Simulation summary

[r²SCAN] cubic copper (Cu) (Fm3̄m, no. 225), Mg_Cu-N_i pair, 108 atoms in the defect-free supercell (remark: not checked against measurements): maximum binding energy among the configurations examined (attraction positive) = 0.394 eV